{"compound": "Cu₂La", "space_group": "I4₁/amd", "method": "HSE06", "remark": "doubtful: it includes the strain energy of another functional's geometry", "formation enthalpy [eV per atom]": -0.19}
{"compound": "Hf3ZrS7Se", "space_group": "Pm", "system": "neutral S vacancy (site 4 of 7), 24-atom cell", "method": "r²SCAN+D3(BJ)", "remark": "doubtful: the moment doesn't fit the electron count, so bands are partly filled on this k-mesh", "M_tot per cell [Bohr magnetons]": 1.605, "largest local spin magnetic moment μ_spin [Bohr magnetons]": 0.173}